LiSbO2 (space group P3m1) (at 1 GPa) was studied in r2SCAN+rVV10 (remark: doubtful: it relaxed to a cell whose proportions differ from the given one's by over 8%), where its directionally averaged hole effective mass (harmonic mean) equals 1.199 m0.
Within DFT (PBE), aluminum niobate (space group Imm2) (remark: doubtful) is found to have a directionally averaged hole effective mass (harmonic mean) of 1.705 m0.
Sb2AlFeO6 (space group Pmm2) was studied in LAK (remark: not the ground state), where its directionally averaged hole effective mass (harmonic mean) equals 0.435 m0 and its highest spin magnetic moment among all atomic sites equals 4.054 μB.
pyrochlore Hg2Ta2O7 was studied in DFT (PBE), where its directionally averaged hole effective mass (harmonic mean) equals 1.318 m0.